{"formula": "V2Ni8Ge", "sg": "C2/m", "xc": "r2SCAN", "states at the Fermi level [per eV per atom]": 0.79}
{"formula": "BaAcAg4", "sg": "P6/mmm", "xc": "r2SCAN", "states at the Fermi level [per eV per atom]": 0.62}
{"formula": "Ba6PS2I3", "sg": "C2/m", "xc": "r2SCAN+rVV10", "states at the Fermi level [per eV per atom]": 0.42}
{"formula": "TmNiIn", "sg": "P-62m", "xc": "r2SCAN", "states at the Fermi level [per eV per atom]": 0.80}